According to evGW@r²SCAN, a neutral O-site vacancy (VO) (site 1 of 2) in rhombohedral GeIn₂MgO₆ in R3 (40-atom cell) has a calculated largest energy gap near the Fermi level of 3.455 eV and a calculated energy gap between occupied and unoccupied states of 3.455 eV.